Calculated properties

L10 NiFe(110), 8.9 Å film
functional: DFT (PBE)
net magnetic moment: 1.70 μB/atom

VNbSe4 (vanadium niobium selenide) (space group Cmmm, no. 65), (100) surface plane, 4.3 Å film
functional: DFT (PBEsol)
remark: doubtful
net magnetic moment: 0.03 μB/atom

Cr3Fe (space group Fm-3m)
functional: DFT (PBE)
remark: not the ground state
net magnetic moment: 0.48 μB/atom

HfMn2 intermetallic (space group P6_3/mmc, no. 194)
functional: DFT (PBEsol)
net magnetic moment: 0.22 μB/atom

titanium nitride (space group P-6m2, no. 187)
functional: MS2
net magnetic moment: 0.30 μB/atom

MoOS(110) (space group F-43m, no. 216), 9.8 Å film
functional: DFT (PBE)
remark: doubtful: the cells may differ in a second way, such as a distortion that only some of them made, so their differences needn't come from the stated change
net magnetic moment: 0.39 μB/atom

cobalt (space group Fm-3m, no. 225)
functional: DFT (r2SCAN)
net magnetic moment: 1.81 μB/atom
observed: saturation moment per atom = 1.7 μB (fcc, approximate value)

nickel tungstate(001) (space group P2/c, no. 13), 9.9 Å film
functional: PBE+U
net magnetic moment: 0.33 μB/atom

Cd3CoS4 (cadmium cobalt sulfide) (space group Amm2, no. 38)
functional: DFT (r2SCAN)
net magnetic moment: 0.38 μB/atom

Ni (space group Fm-3m), (111) surface, 8.0 Å film
functional: DFT (PBEsol)
net magnetic moment: 0.67 μB/atom

CoAl2 intermetallic (space group P-3m1, no. 164), (11-20) surface plane, 6.9 Å film
functional: DFT (PBEsol)
net magnetic moment: 0.28 μB/atom

Fe3Ge (iron germanide) (space group Pm-3m, no. 221)
functional: DFT-LDA
net magnetic moment: 1.56 μB/atom
observed: saturation moment per atom = 1.65 μB (cubic)